DFT results

SrTiO3 [Amm2], on the lattice of BaTiO3 by GW (G0W0 from PBE) -> calculated band-gap energy 4.28 eV [experimental value: unstrained SrTiO3 (Pm-3m): band gap 3.2 eV (bulk)]
In3P2As [P3m1, #156], under biaxial strain of -1.5% in the (0001) plane by hybrid DFT (HSE06) -> calculated band-gap energy 1.01 eV
zirconium silicide (ZrSi) [Cmmm, #65], input geometry: Pmm2, No. 25 by DFT-LDA -> calculated band-gap energy 0.00 eV [experimental value: ZrSi (B27, Pnma): band gap 0 eV (metallic, no gap)]
Al3P2As [P3m1, #156], uniaxial strain ε = -1% along [0001] by GW (G0W0 from PBE) -> calculated band-gap energy 1.98 eV
SnGe3O8 [Cmmm], -1.2% uniaxial strain along [010] by DFT (PBEsol) -> calculated band-gap energy 1.19 eV
B3Al2P5 [C2, #5] by DFT (PBE) -> calculated band-gap energy 1.03 eV
h-BN, uniaxial strain ε = +1.6% along [11-20] by GFN1-xTB (tight binding) -> calculated band-gap energy 3.30 eV [experimental value: unstrained BN (hexagonal, P63/mmc): band gap 6.4 eV (approximate)]
Cs2BaSnI6 [P4/m], +1% biaxial strain in the (001) plane, other dimensions held by HSE06@PBE -> calculated band-gap energy 2.18 eV
Sb2AlP3 [P-6m2, #187], using the Sb2GaP3 cell parameters by WC -> calculated band-gap energy 0.00 eV
VOCl3 [P42/mnm, #136], under 1.5 GPa pressure by DFT-LDA -> calculated band-gap energy 1.08 eV
lead titanium iron oxide (Pb2TiFeO6) [P4/mmm, #123] by hybrid DFT (HSE06) -> calculated band-gap energy 0.00 eV
SiGe [P3m1, #156], under biaxial strain of +0.8% in the (0001) plane by PBEsol0 -> calculated band-gap energy 1.55 eV [experimental value: Si0.5Ge0.5 (alloy, amorphous): optical gap 1.45 eV (film, hydrogenated a-Si,Ge:H, about 50 at.% Ge, glow discharge, Tauc plot)]
lithium thallium indium fluoride (LiTl2InF6) [Fm-3m, #225], +2% uniaxial deformation along [001], cell otherwise fixed by PBE0@PBE -> calculated band-gap energy 6.04 eV
rhombohedral Ni3Se2 [R32], -0.5% biaxial strain in the (0001) plane by DFT (PBEsol) -> calculated band-gap energy 0.00 eV
Ni2GeSi [Pmn21, #31] by DFT (PBE) -> calculated band-gap energy 0.00 eV
Au-In compound AuIn2 [P-3m1, #164] by PBE+SOC -> calculated band-gap energy 0.00 eV [experimental value: AuIn2 (Fm-3m): band gap 0 eV (a metal, no gap)]
indium tin oxide (In2Sn2O7) [Fd-3m, #227] by HSE06@PBE -> calculated band-gap energy 2.01 eV
3C-SiC [F-43m, #216], -1.5% uniaxial deformation along [001], cell otherwise fixed by HSE06@PBE -> calculated band-gap energy 2.10 eV [experimental value: unstrained SiC (3C, F-43m): band gap 2.39 eV]
tin sulfide (SnS2) [I-42d, #122] by hybrid DFT (HSE06) -> calculated band-gap energy 2.90 eV [experimental value: SnS2 (phase not stated): band gap 2.18 eV (bulk)]
cesium potassium nickel fluoride (CsKNiF6) [F-43m, #216] by HSEsol -> calculated band-gap energy 4.15 eV
Ti2Pt2SiGe [P-4m2, #115] by GW (G0W0 from PBEsol) -> calculated band-gap energy 1.26 eV
GeSSe, two-dimensional structure, using the SnSSe cell parameters by DFT (PBEsol) -> calculated band-gap energy 0.45 eV
Al2NP [P4/mmm, #123] by DFT (PBEsol) -> calculated band-gap energy 0.00 eV
four-layer hexagonal BaRuO3 by DFT-LDA -> calculated band-gap energy 0.00 eV
Sr2MoWO8 [I-4] by HSE06@PBE -> calculated band-gap energy 5.74 eV
Hf3ScTi4Si8 [Pm], +1.6% biaxial strain in the (001) plane by DFT (r2SCAN) -> calculated band-gap energy 0.00 eV
baddeleyite-type TiO2 [P21/c, #14], under biaxial strain of +2% in the (100) plane by DFT (PBEsol) -> calculated band-gap energy 2.09 eV [experimental value: unstrained TiO2 (phase not stated): band gap 3.2 eV]
GeZr2O6 [Immm, #71] by hybrid DFT (HSE06) -> calculated band-gap energy 2.04 eV
tungsten titanium ruthenium oxide (W2TiRuO8) [P2/m, #10], under biaxial strain of +1% in the (001) plane by DFT (PBE) -> calculated band-gap energy 0.00 eV
magnesium cadmium zinc oxide (Mg2CdZn5O8) [Cm, #8] by DFT-LDA -> calculated band-gap energy 0.83 eV
strontium tantalum niobium oxide (SrTaNb2O6) [Amm2, #38], under biaxial strain of -3% in the (100) plane by DFT (PBEsol) -> calculated band-gap energy 0.00 eV
AgGeAs [P42/mmc] by DFT (r2SCAN) -> calculated band-gap energy 0.00 eV